HSE run on ZnLiNO4 [I-4] finished: computed minimum direct band gap = 7.191 eV